Calculated properties

Task: estimate the harmonic transition-state theory on r2SCAN+rVV10//rev-vdW-DF2 result for SiH transfer from adsorbed cyclo[CH(SiH)CHCHCHCH] to the Si-terminated (10-11) surface of hexagonal MoSi2 to leave adsorbed Cp (remark: the same calculation in rev-vdW-DF2 missed its lab check on barriers).
Answer: log10 of the forward rate constant in s⁻¹ (200 °C) 4.5, log10 of the forward rate constant in s⁻¹ (300 °C) 6.2, log10 of the forward rate constant in s⁻¹ (400 °C) 7.3 and log10 of the backward rate constant in s⁻¹ (300 °C, per site at unit coverages) 7.8